Formula; Symmetry; Case; Functional; Remark; Result; experiment
LaY3Zn3Ga; R-3m; ordered R-3m structure with 50% unlike-atom pairs; SevenNet-0 (machine-learned potential); -; bulk modulus B0 58 GPa; -
Ba2SrMgS4; P2/m; -; GGA-PBEsol; -; atomic volume 26.7 A^3/atom; -
monoclinic tetrathiafulvalene (C6H4S4); -; (001) plane strained biaxially by +1%; r2SCANh; -; theoretical band gap 2.14 eV; -
In4GaN5; I-4; +2.4% biaxial strain in the (001) plane; PET-OMat-S+D3(BJ) (machine-learned potential); -; atomic volume 15.1 A^3/atom; -
ScAlCl6; -; sheet, +3% biaxial strain in its plane; r²SCAN; -; "mean distance to the closest neighbouring atom 2.368 Å; height difference Δz between the highest and lowest atoms 2.695 Å; shortest Al–neighbor distance in the first coordination shell 2.346 Å; largest Al–ligand distance in the first coordination shell 2.346 Å"; -
Pb3SnCd2Te6; P-3m1; -; MACE-MPA-0 (machine-learned potential); -; atomic volume 32.6 A^3/atom; -
ordered In2S0.5Se1.5Te; R3m; in the Sb4SSe3Te2 lattice; r2SCAN+rVV10; -; electronic DOS in a window of about ±0.2 eV centered on the Fermi energy 0.154 states/eV per atom; -
PbS2; P6_3mc; -; SCAN; doubtful: the gap is so narrow that the bands may be inverted; direction-averaged hole mass mh (harmonic mean) 1.081 m0; -
CoNiSn; F-43m; -; GGA-PBEsol; not the ground state; formation enthalpy 0.13 eV atom⁻¹; -
Y2O2Te; I4/mmm; (110) plane strained biaxially by +1%; EV93; -; "direction-averaged optical dielectric constant 6.945; polarization-averaged long-wavelength refractive index 2.635"; -
MgVO2; C2/m; -; GGA-PBEsol; -; bulk modulus B0 164 GPa; -
Sn8Pb; I4/mmm; -; SOGGA; -; theoretical band gap 0.00 eV; -
Ca3In2Ge4; C2/m; -; SCAN; doubtful: it includes the strain energy of another functional's geometry; formation enthalpy -0.50 eV atom⁻¹; -
Sc2FeCo3; R-3m; +1.6% biaxial strain in (0001), no Poisson relaxation; r²SCAN; -; "electronic DOS in a window of about ±0.2 eV centered on the Fermi energy 0.692 states/eV per atom; degree of spin polarisation around EF -48.94 %; maximum spin magnetic moment on a single atom 2.678 μ_B"; -
Mg2PbH6; P-31m; -; PET-MAD-S 1.6 (machine-learned potential); without LO-TO splitting; maximum zone-center phonon frequency (no LO-TO splitting) 1231 1/cm; -
AgAlS2; Pna2_1; uniaxially strained by +3% along [001]; HSE; -; "cell length a 6.572 Å; b lattice parameter 7.950 Å; unit-cell parameter c 6.652 Å; mass per unit volume 3.802 g/cm³; mean distance to the closest neighbouring atom 2.336 Å; shortest Ag–neighbor distance in the first coordination shell 2.568 Å"; unstrained AgAlS2 (chalcopyrite, I-42d): density 3.94 g/cm³